Simulation summary

At the RPBE//rev-vdW-DF2 level, the reaction Ni(tmeda)Cl2* → NiCl2* + tmeda* on Al/Ni-terminated NiAl(110) precovered with 11.0 H per nm² (1.64 nm² cell, tmeda: tetramethylethylenediamine) (remark: only an estimate, as no saddle converged; may be bound too weakly, as this method favours another spin) shows a transition-state energy relative to the adsorbed reactant of 0.58 eV. According to ωB97X-D3(BJ), the transition state of the gas-phase protolysis TiH(CH3)Cp2 + H2 → TiH2Cp2 + CH4 (on the singlet surface) has a modulus of the imaginary frequency ω‡ of 863 cm⁻¹, a r(Ti–H) for the extra bond linking the two reactants of 1.76 angstrom, an order of the additional titanium-hydrogen bond between the two reacting species from Mayer analysis of 0.31 and a Σq_Hirshfeld (atoms of reactant 1) of -0.01 e. According to PBEsol ΔSCF on r2SCAN+rVV10 geometries, a C atom (bonded to 3 H and N) of intact adsorbed MeNH2 on bare NiSi(010), in the setting Pnma, whose b is the shortest axis (coverage 0.89 per nm²) (remark: its lab check passed, but had no case like this; the thin slab distorts; the surface is metastable, as it has a lower form) has a C 1s binding energy (referenced to the Fermi level, calibrated to one measured line) of 286.62 eV. At the PBEsol ΔSCF on r2SCAN+rVV10 geometries level, a Cl atom (bonded to Zr, and to Hf of the surface) of intact adsorbed ZrCl4 on fluorinated monoclinic HfO$_2$($\bar{1}$11) surface (18.3 F/nm²) (adsorption density 0.76 nm⁻²) (remark: its lab check passed, but had no case like this; the surface is metastable, as it has a lower form; partly dissociated, with a bond stretched by over 18%) shows a Cl 2p3/2 core ionization energy (relative to the vacuum level of the surface with no adsorbate, calibrated using one experimental peak) of 204.72 eV. According to r2SCAN+rVV10, the reaction Br* + H* → HBr(g) (recombinative desorption) at two top atoms that face each other across a trough (Si-Br and Si-H) on otherwise H-passivated Si(110) surface (1.25 nm² simulation cell) has a ZPE contribution to the reaction energy, taken to the separated products of -0.09 eV. According to r²SCAN, a vacant oxygen site (Vac$_\text{O}$) in wurtzite BeO (M$_{tot}$ = 1 μ_B at q = -3, M$_{tot}$ = 0 μ_B at q = -4, metastable state at q = -3) (remark: one charge is never the lowest (negative U); the same atoms are lower as another defect; an unsure charge correction; this method missed its lab check) has an ε(−4/−3) − E$_v$ of 8.00 eV and an E$_c$ − ε(−4/−3) of 0.55 eV. At the r²SCAN level, an O atom (bonded to 3 In and 1 Zn; 3.11 Å from the defect) at an O vacancy holding one H (charge +1; as H on metal; the missing O was bonded to 3 In; nearest metals In at 1.9 Å, In at 2.0 Å, In at 2.1 Å, Zn at 3.5 Å and In at 3.5 Å) in amorphous In-Zn oxide (In:Zn = 5:1) (remark: not checked against measurements; a learned potential made the glass; without the cell's charged background, about 0.2 eV higher per unit of positive charge; with the core hole its sign may differ) shows an O 1s XPS binding energy shift (initial-state approximation) referenced to the mean of all O sites in the defect-free film of 0.37 eV and an initial-state O 1s core-level binding energy shift relative to the same atom in the defect-free structure of -0.08 eV. At the r2SCAN+rVV10 level, the reaction Ga* + 3 F* + 2 NH3(g) → GaF3(NH3)2(g) at the added Ga atom (originally bonded to 6 F) on GaF$_3$(01$\bar{1}$2) plus one GaF$_3$ unit (in-plane supercell area: 2.01 nm2) (remark: not checked against measurements) shows an overall energy of reaction per atom etched of 0.25 eV. According to r2SCAN molecular dynamics, a primary knock-on boron atom in BN (hexagonal BN structure, bonded to 3 N, 192-atom cell at 0 K, at r2SCAN+rVV10's lattice, kicked about 3° off [0001], 88° from pointing at a bonded neighbour, on a line that passes 0.2 Å from the N atom 3.2 Å ahead, one trajectory after a recoil of 39.1 eV) has a PE at 22.97 fs, referenced to the perfect lattice of 25.10 eV, a PE at 34.95 fs, referenced to the perfect lattice of 23.31 eV, a PE at 50.59 fs, referenced to the perfect lattice of 25.15 eV, a PE at 76.27 fs, referenced to the perfect lattice of 22.16 eV, a PE at 114.59 fs, referenced to the perfect lattice of 22.83 eV and a PE at 171.14 fs, referenced to the perfect lattice of 20.03 eV. At the HSE06-D3(BJ)//r2SCAN+rVV10 level, the etch step (*NH)(*O)SiF2 + HCl(g) → (*NH)SiClF2 + *OH (HCl breaking the Si-O back bond; once the site has reacted with 1 HF) on a-Si$_2$N$_2$O (1.7 NH$_2$ nm⁻², 3.4 OH nm⁻², 3.4 NH nm⁻²) (reacting Si with initial Si–F 1.58, 1.60 Å, Si–O 1.62 Å and Si–N 1.68 Å, 1.62 Å bond cleaved, 1.18 nm² supercell) (remark: one patch of a glass that a learned potential made; one site of one small amorphous model; the surface is metastable, as it has a lower form) shows a calculated electronic band gap of the thin slab prior to the step, with surface states included of 5.13 eV, a HOMO level of the slab before the etch step (E$_{vac}$ = 0) of -6.18 eV and a slab LUMO energy vs. vacuum before the reaction step of -1.05 eV. At the PBEsol on r2SCAN+rVV10 geometries level, a ferroelectric Pca2_1 Hf$_{0.5}$Zr$_{0.5}$O$_2$(001) film sandwiched between W(110) electrodes under short-circuit conditions (N = 8 cation planes, ordered solid solution, bcc W coherently strained to the film, abrupt single-domain slab, P measured from cubic Fm-3m fluorite, one monolayer of Ta in place of the top electrode's first plane, polarized toward the top interface) (remark: not checked against measurements) shows a ΔΦ$_{Bn}$ at the top interface vs. the unmodified interface of -0.55 eV. At the r2SCAN+rVV10 level, P at the coincidence interface of Ir(111) with two sheets of graphene (one solute atom per 0.83 nm², matched at 13:16 surface cells, rotated by 13.9°, graphene strained by -0.5% and -0.5%) (remark: not checked against measurements; an idealized interface, with no sites tried inside the graphene) shows a free-surface segregation energy from a substitutional site in bulk Ir (negative if bound) (solute on the graphene fracture surface) of 2.11 eV. According to r²SCAN, an O atom (bonded to 3 In and 1 Zn; 2.82 Å from the defect) at an O vacancy with one H 2.1 Å away (charge -1; as H on metal; the missing O was bonded to 3 In and 1 Zn; the metals nearest to the vacant site are Zn at 1.7 Å, In at 1.7 Å, In at 2.1 Å, In at 2.6 Å and Zn at 3.6 Å) in amorphous multicomponent oxide with In, Ga and Zn cations in a mole ratio of 2:1:2 (remark: such values missed their lab check; a learned potential made the glass; it may ionize in a larger cell; metals trap two of the electrons, and in HSE06 such forms are almost never as stable as charge +1) has an electric quadrupole coupling constant C_Q of the O-17 nucleus of -2.63 MHz and an asymmetry η$_Q$ of the quadrupole coupling tensor of 0.51. According to PBEsol on HSE06 geometries, a lithium–silver defect pair (Li$_\text{Zn}$–Ag$_\text{Zn}$) in wurtzite ZnO (space group P6$_3$mc, hexagonal) (charge -1, spin 1/2, about Cs symmetry, nucleus: Zn with 4 O at 1.92 to 1.98 Å, 3.21 Å from the atom with the most spin, mean of 2 alike) (remark: the isotropic part lacks core polarization) has an a$_{iso}$(⁶⁷Zn) of -6.23 MHz and an axial hyperfine parameter b(⁶⁷Zn) (where A∥ = a + 2b) of -0.82 MHz. At the r²SCAN level, an In atom (neighbours O at 2.12, 2.13, 2.14 and 2.14 Å; H at 1.87 Å; nearest metal In at 3.13 Å; 1.87 Å from the defect) at interstitial H (charge -1; as H on metal; nearest metals In at 1.9 Å, In at 2.0 Å, Zn at 2.5 Å, Zn at 2.8 Å and In at 3.0 Å) in amorphous In-Zn oxide (In:Zn = 2:1) (remark: not checked against measurements; a learned potential made the glass; usually not the lowest form at this charge; without the cell's charged background, about 0.2 eV higher per unit of positive charge; with the core hole its sign may differ) shows an In 1s XPS binding energy shift (initial-state approximation) referenced to the mean of all In sites in the defect-free film of 0.12 eV and an initial-state In 1s core-level binding energy shift relative to the same atom in the defect-free structure of -0.23 eV. According to r²SCAN, a phosphorus-for-arsenic substitution (P$_\text{As}$) in ordered In$_{0.25}$Al$_{0.75}$As (space group P$\bar{4}$3m, cubic) (ordered phase of the alloy) has a Bader charge of the P atom in charge state 0 of -1.89 e. According to r2SCAN-D4/SMD//B3LYP-D4, the aqueous cleavage of the Si-Ge bond of SiH-Ge at a corner of a ten-atom cage cut from silicon and capped with H, as on a (111) face, with Si elsewhere (a cluster model of SiGe) by water (3 additional explicit water molecules, pure water, direct pathway without an adduct, not the lowest path found) (remark: this method missed its lab check; rough, as a constrained structure stands in for a saddle; ωB97M-V's barriers for Ge and SiGe are far above those from measured etch rates) has an activation free energy at 25 °C (largest rise from the reactants or any earlier minimum) of 126.8 kJ mol⁻¹. According to HSE06 (partly with r2SCAN force constants) + T-matrix, a boron-for-aluminum substitution (B$_\text{Al}$) in zinc-blende AlP (space group F$\bar{4}$3m, cubic) (neutral charge state) (remark: not checked against measurements) has a frequency of the lowest phonon-scattering resonance, sharp or broad, determined from scattering phase shifts of 6.6 THz. At the HISS level, an iridium-for-zirconium substitution (Ir$_\text{Zr}$) in monoclinic ZrO$_2$ (space group P2$_1$/c, monoclinic) (total magnetic moment 4 μB for q = +3 and 3 μB for q = +2) (remark: the spin is unsure; the host also self-traps holes; such values missed their lab check) shows an optical ionization energy (vertical) for hole detrapping from charge +3 of 2.13 eV. At the r2SCAN+rVV10 level, monoclinic (P21/c) Hf$_{0.5}$Zr$_{0.5}$O$_2$ where Al and Gd occupy 3.12% and 3.12% of the cation sites and compensating vacancies occupy 1.56% of the O sites (relaxed lattice parameters and positions (zero stress), one Hf$_{15}$Zr$_{15}$AlGdO$_{63}$ SQS, no configurational averaging) (remark: not checked against measurements) shows a Hill average of the bulk modulus, K$_H$ of 183 GPa and a polycrystalline shear modulus in the Hill approximation of 97 GPa. At the HSE06 level, an osmium-for-gallium substitution (Os$_\text{Ga}$) in InGaZnO$_4$ (space group P2/m, monoclinic) (Ga and Zn ordered in rows, charge 0, spin 3/2, about Cs symmetry, nucleus: Os with 5 O at 1.95 to 2.22 Å, part of the defect and with the most spin) (remark: transition-metal guests' couplings missed their lab check; the orbital term is left out, and may be large; the isotropic part lacks core polarization; in a test radical the isotropic part was over 25% off the all-electron value) shows a ¹⁸⁹Os hyperfine anisotropy (A$_∥$ − A$_{iso}$)/2 of -31.8 MHz. At the HSE06 level, a carbon–titanium defect pair (C$_\text{i}$–Ti$_\text{Si}$) in 4H-SiC (4H polytype, charge -1, spin 1/2, on the quasi-cubic site of Si, about Cs symmetry, nucleus: Si with 4 C at 1.84 to 1.91 Å, 4.39 Å from the atom with the most spin, mean of 2 alike) shows an atomic spin population (Voronoi partitioning) of 0.006 electrons, a s-orbital spin population in the atom's PAW sphere of 0.002 electrons, an integrated p spin density inside the atomic PAW sphere of 0.003 electrons and a d-orbital spin population in the atom's PAW sphere of 0.001 electrons. At the r²SCAN level, TiAl (space group P4/mmm, tetragonal) (L1_0, shear on (001) along [100] with the remaining stress components relaxed to zero) (remark: run without spin, though a magnetic state lies lower at the highest stress; past the first instability in r2SCAN) shows a relative volume change at 21% shear strain of 3.2 %, a relative volume change at 22% shear strain of 3.4 %, a relative volume change at 22.8% shear strain of 3.5 % and a relative volume change at 23.6% shear strain of 3.6 %. At the r2SCAN-D4/SMD//B3LYP-D4 level, acid hydrolysis of the Ge–O bond in the GeO$_2$ cluster model Ge(OH)$_3$-OGe(OH)$_3$ by aqueous H$_3$O⁺ (associative pathway, 6 additional explicit waters, etchant concentration 1 mol/L) (remark: this method missed its lab check; the change with temperature is unreliable; probably too high, as the hydronium must stay beside the bond) shows a log10 k (Eyring, per bond, k in s⁻¹, 80 °C, 1 M etchant) of 5.8 and a log10 k (Eyring, per bond, k in s⁻¹, 160 °C, 1 M etchant) of 4.8. According to RPBE ΔSCF on r2SCAN+rVV10 geometries, a C atom (bonded to 2 H and 2 C; one of 2 alike) of intact adsorbed trimethyl(pyrrolidino)silane on adsorbate-free W (110) facet (adsorption density 0.88 nm⁻²) (remark: not checked against measurements) has a core-level C 1s binding-energy shift (relative to C bonded to 2 H and 2 C in gaseous SiMe3(NC4H8), after adding the adsorbate-free surface's work function) of -0.18 eV. According to PBEsol, a stepped Nb(110) surface with a single In adatom at a close-packed step (remark: the same calculation in r2SCAN+rVV10 missed its lab check on metal adatoms) has an E$_{ad}$ at the lower side of the step edge (isolated-atom reference, negative = stable) of -3.859 eV. At the rev-vdW-DF2 level, PFO adsorbed on Pt(111) shows a q$_{ads}$ (Bader) of 0.08 e, a work function change upon adsorption at one adsorbate per 1.29 nm² of 0.13 eV and a highest harmonic vibrational frequency of the adsorbate of 1011 cm⁻¹. At the r²SCAN level, a Si DB backed by three O atoms near the Si$_{0.75}$Ge$_{0.25}$(110)/SiO$_2$ interface, Si$_{0.75}$Ge$_{0.25}$ strained to Si (4.3 Å into the amorphous SiO2 from interface 2, total charge 0, reaction: Si• + H2S → Si-SH + H) (remark: one path at one site in one model; the bonds that change differ from those named; an end point may not be fully relaxed; may include a change elsewhere in the stack; only one step of a longer route, starting from an intermediate; not checked against measurements) shows an apparent reaction barrier measured from the isolated neutral dangling bond and gaseous H$_2$S of 0.60 eV and a relative energy of the final state (zero: separated neutral dangling bond and H$_2$S gas molecule) of 0.27 eV. According to r²SCAN, a vacancy–chlorine defect pair (Vac$_\text{Al}$–Cl$_\text{O}$) in corundum (Al$_2$O$_3$) (lowest-energy configuration for each charge state) (remark: the spin is unsure; not checked against measurements) has a relaxation volume in charge state 0 of 8.5 Å^3, a dE_f/dε for biaxial strain in the (001) plane, tension positive, q = 0 of -238 meV/%, a strain sensitivity of the defect formation energy under [100] uniaxial tensile stress, signed minimum over orientations (q = 0) of -167 meV/% and a strain sensitivity of the defect formation energy under [100] uniaxial tensile stress, signed maximum over orientations (q = 0) of 20 meV/%. According to r2SCAN+rVV10, (001)-oriented polar orthorhombic Hf$_{0.5}$Zr$_{0.5}$O$_2$ (space group Pca2_1) between short-circuited tantalum-terminated TaN(111) electrodes (8 cation planes thick, ordered alloy, rock-salt TaN strained to fit the film, abrupt single-domain model, polarization counted from cubic fluorite, with 1/2 N added for each outermost cation at its top interface, polarized toward the top interface, at the interface that the polarization points away from) (remark: not checked against measurements; an electrode reconstructed; the film became distorted at an interface) has an interface distance d from the film's terminal cations to the electrode's first atomic layer of 2.80 angstrom, a buckling Δz of the first electrode plane of 0.11 angstrom, an area-normalized Bader charge of the adjacent half-electrode of 5.11 e/nm², an average atoms-in-molecules (AIM) charge q(O) of the film's outermost oxygen of -1.35 e and a maximum vertical offset Δz of the film's O from its outermost cations (positive toward the electrode) of 1.57 angstrom. According to r2SCAN-D4//ωB97X-D3(BJ), the gas-phase dissociative ionization e⁻ + NbF5(SMe2) → NbF4(SMe2)⁺ + F + 2 e⁻ (remark: not checked against measurements) has a thermodynamic threshold energy at 0 K of 12.37 eV. At the r2SCAN on HSE06 geometries level, a lithium–hafnium defect pair (Li$_\text{Al}$–Hf$_\text{Al}$) in wurtzite AlN (charge +1, spin 1, about Cs symmetry, nucleus: N with 4 Al at 1.87 to 1.90 Å, 2.91 Å from the atom with the most spin, mean of 2 alike) shows a ¹⁴N nuclear quadrupole coupling constant of 0.20 MHz and an atomic spin population (Voronoi partitioning) of 0.053 electrons.